DFT results

We ran harmonic transition-state theory on optB88-vdW//rev-vdW-DF2 on the reaction MoO(OH)I2* → MoO2I2* + H* on Mo(110) (remark: the same calculation in rev-vdW-DF2 missed its lab check on barriers) and found that its log10(kf/s⁻¹) at 200 °C is 7.6, its log10(kf/s⁻¹) at 300 °C is 8.5, its log10(kf/s⁻¹) at 400 °C is 9.1 and its log10 of the reverse rate coefficient in s⁻¹ per surface site at 300 °C, for unit coverages of the reacting species is -0.9. We ran harmonic transition-state theory on r2SCAN+rVV10//rev-vdW-DF2 on the reaction SiClF* → SiCl* + F* on Si/Ti-terminated C54-TiSi2(131) (axes a < b < c) (remark: the same calculation in rev-vdW-DF2 missed its lab check on barriers) and found that its log10(kf/s⁻¹) at 200 °C is 10.5, its log10(kf/s⁻¹) at 300 °C is 10.9, its log10(kf/s⁻¹) at 400 °C is 11.2 and its log10 of the reverse rate coefficient in s⁻¹ per surface site at 300 °C, for unit coverages of the reacting species is 8.3. We ran harmonic transition-state theory on RPBE//rev-vdW-DF2 on c-[C(C(C)(CH2))CCHC(CH2)CHCH]* + O* → c-[C(C(C)(CH2))CCC(CH2)CHCH]* + OH* on Ru(10-15) (remark: a lower minimum lies just before the saddle) and found that its log10 of the forward rate constant in site⁻¹ s⁻¹ at 200 °C and unit coverages is -2.6, its log10 of the forward rate constant in site⁻¹ s⁻¹ at 300 °C and unit coverages is 0.2 and its log10 of the forward rate constant in site⁻¹ s⁻¹ at 400 °C and unit coverages is 2.2. We ran harmonic transition-state theory on optB88-vdW//rev-vdW-DF2 on the reaction Ru(Me-amd)2* → Ru(Me-amd)* + Me-amd* on Ru/Si-terminated CsCl-type RuSi(110) (Me-amd: N,N'-dimethylacetamidinate) (remark: the same calculation in rev-vdW-DF2 missed its lab check on barriers; the barrier may be far too high, as the path may not begin at the reactant's lowest pose) and found that its log10(kf/s⁻¹) at 200 °C is 3.3, its log10(kf/s⁻¹) at 300 °C is 5.2, its log10(kf/s⁻¹) at 400 °C is 6.5 and its log10 of the reverse rate coefficient in s⁻¹ per surface site at 300 °C, for unit coverages of the reacting species is 9.1. We ran harmonic transition-state theory on rev-vdW-DF2 on the reaction Ti(CH3)(NH3)Cp2* → Ti(CH3)(NH2)Cp2* + H* on N/Ti-terminated TiN(100) (remark: this method missed its lab check on barriers) and found that its log10(kf/s⁻¹) at 200 °C is 7.9, its log10(kf/s⁻¹) at 300 °C is 8.7, its log10(kf/s⁻¹) at 400 °C is 9.3 and its log10 of the reverse rate coefficient in s⁻¹ per surface site at 300 °C, for unit coverages of the reacting species is 5.9. We ran harmonic transition-state theory on optB88-vdW//rev-vdW-DF2 on the reaction C2H2* → 2 CH* on Ir(111) precovered with 7.8 CH per nm² (in-plane cell area 1.03 nm²) (remark: the same calculation in rev-vdW-DF2 missed its lab check on clean surfaces' barriers; the barrier may be too high, as the path starts above the reactants' lowest state) and found that its log10(kf/s⁻¹) at 200 °C is -0.1, its log10(kf/s⁻¹) at 300 °C is 2.1, its log10(kf/s⁻¹) at 400 °C is 3.8 and its log10 of the reverse rate coefficient in s⁻¹ per surface site at 300 °C, for unit coverages of the reacting species is 1.6. When *CH3CHCHC → *CH2CHCHC + *H on the Al/Sc-terminated Al3Sc(111) facet is calculated with harmonic transition-state theory on RPBE//rev-vdW-DF2, the log10(kf/s⁻¹) at 200 °C is 2.7, the log10(kf/s⁻¹) at 300 °C is 4.4, the log10(kf/s⁻¹) at 400 °C is 5.6 and the log10 of the reverse rate coefficient in s⁻¹ per surface site at 300 °C, for unit coverages of the reacting species is 5.7. We ran harmonic transition-state theory on optB88-vdW//rev-vdW-DF2 on the reaction Rh(hfac)* + O* → Rh(CF3C(O)CC(CF3)O)* + OH* on Rh(111) (hfac: hexafluoroacetylacetonate) (remark: the same calculation in rev-vdW-DF2 missed its lab check on barriers) and found that its log10 of the forward rate constant in site⁻¹ s⁻¹ at 200 °C and unit coverages is -5.5, its log10 of the forward rate constant in site⁻¹ s⁻¹ at 300 °C and unit coverages is -2.2, its log10 of the forward rate constant in site⁻¹ s⁻¹ at 400 °C and unit coverages is 0.0 and its log10 of the reverse rate coefficient in s⁻¹ per surface site at 300 °C, for unit coverages of the reacting species is 0.2. We ran harmonic transition-state theory on rev-vdW-DF2 on the reaction Rh(CH2CHCH)(CO)2* → Rh(CO)2* + CH2CHCH* on Si-terminated MnP-type RhSi(011) (axes b < a < c) (remark: this method missed its lab check on barriers) and found that its log10(kf/s⁻¹) at 200 °C is 12.7, its log10(kf/s⁻¹) at 300 °C is 12.7, its log10(kf/s⁻¹) at 400 °C is 12.8 and its log10 of the reverse rate coefficient in s⁻¹ per surface site at 300 °C, for unit coverages of the reacting species is 9.0. When *CH3NH → *CH3N + *H on the Al/Co-terminated CoAl(110) facet is calculated with harmonic transition-state theory on optB88-vdW//rev-vdW-DF2 (remark: the same calculation in rev-vdW-DF2 missed its lab check on barriers), the log10(kf/s⁻¹) at 200 °C is 9.4, the log10(kf/s⁻¹) at 300 °C is 10.1, the log10(kf/s⁻¹) at 400 °C is 10.6 and the log10 of the reverse rate coefficient in s⁻¹ per surface site at 300 °C, for unit coverages of the reacting species is 2.2. When the reaction SiH2Cl* → SiH2* + Cl* on Si-terminated PtSi(011) (axes b < a < c) is calculated with harmonic transition-state theory on RPBE//rev-vdW-DF2 (remark: no saddle, as the path falls straight to the products), the log10(kf/s⁻¹) at 200 °C is 5.1, the log10(kf/s⁻¹) at 300 °C is 6.3, the log10(kf/s⁻¹) at 400 °C is 7.1 and the log10 of the reverse rate coefficient in s⁻¹ per surface site at 300 °C, for unit coverages of the reacting species is 5.5. We ran harmonic transition-state theory on rev-vdW-DF2 on the reaction Ni(tmeda)Cl2* + H* → Ni(tmeda)Cl* + HCl* on Ni-terminated δ-Ni2Si(100) (axes b < a < c) (tmeda: tetramethylethylenediamine) (remark: this method missed its lab check on barriers; only an estimate, as no saddle converged) and found that its log10 of the forward rate constant in site⁻¹ s⁻¹ at 200 °C and unit coverages is 4.1, its log10 of the forward rate constant in site⁻¹ s⁻¹ at 300 °C and unit coverages is 6.0, its log10 of the forward rate constant in site⁻¹ s⁻¹ at 400 °C and unit coverages is 7.3 and its log10 of the reverse rate coefficient in s⁻¹ per surface site at 300 °C, for unit coverages of the reacting species is 1.7.